Calculated properties

crystal; case; functional; remark; result
near-interface V_O in the nitrided-SiO2-on-Si(110) system; layer: amorphous SiO2, distance from interface 1: 3.4 Å, bonded atoms: 2 Si; HSE06; "one site in one model; a metastable level; this method missed its lab check"; "thermodynamic charge-state transition energy (+2/+1) from the top of the silicon valence band 0.05 eV; E_CBM(Si) − ε(+2/+1) 1.08 eV; trap energy E_T − E_V for the +2/+1 transition, with respect to the a-SiO2 valence band 3.58 eV; trap depth below the conduction band of amorphous SiO2, +2/+1 transition 3.89 eV"
La_Si near the Si4O5N2/Si(001) interface; site with 1 N and 3 O neighbors in amorphous Si4O5N2, 1.5 Å away from interface 2; HSE06; "one site in one model; one charge is only metastable; this method missed its lab check"; "thermodynamic charge-state transition energy (+1/0) from the top of the silicon valence band -0.28 eV; E_CBM(Si) − ε(+1/0) 1.41 eV; trap energy E_T − E_V for the +1/0 transition, with respect to the a-Si4O5N2 valence band 1.98 eV; trap depth below the conduction band of amorphous Si4O5N2, +1/0 transition 4.02 eV"